First-principles data

According to r2SCAN meta-GGA, gallium niobate (P2/c) has an enthalpy of formation of -2.6 eV/atom.

According to strained cells' levels (r2SCAN, without spin-orbit coupling), Sc2Te3 (Fddd) (temperature: 600, bands: hse06, carriers: holes, doping: 19) has a hole deformation potential of 1.8 eV.